At the HSE06 on r²SCAN geometries level, an O atom (bonded to 1 In and 2 Ga; to 1 In, 1 Ga and 1 Zn without the defect; 2.60 Å from the defect) at an O vacancy (charge +2; the missing O was bonded to 1 In, 1 Ga and 1 Zn; nearest metals Ga at 2.1 Å, In at 2.5 Å, Zn at 2.5 Å, In at 3.3 Å and Ga at 3.4 Å) in a-InGaZnO4 at a low density of 4.75 g/cm³ (remark: such values missed their lab check; a learned potential made the glass) shows a ¹⁷O quadrupole coupling constant (C_Q) of 5.12 MHz.